La2CuSbSe4S (Pnma) by r²SCAN → high-frequency dielectric constant 13.24
LuSe2 (Pnma) by vdW-DF-cx → ΔHf -1.34 eV atom⁻¹